Calculated properties

[DD-PBE0 on HSE06 geometries] β-silicon carbide, Au_Si, 3C polytype, charge +2, spin 1/2, about C3v symmetry, nucleus: Si with 4 C at 1.88 to 1.89 Å, 3.43 Å from the atom with the most spin, mean of 3 alike: net spin on the atom (in its Voronoi cell) = -0.001 electrons
[HSE06] m-hafnium oxide, Sc_Hf–Sn_Hf center, charge 0, spin 1/2, about C1 symmetry, nucleus: Sn with 7 O at 2.03 to 2.42 Å, part of the defect, 5.83 Å from the atom with the most spin: net spin on the atom (in its Voronoi cell) = 0.000 electrons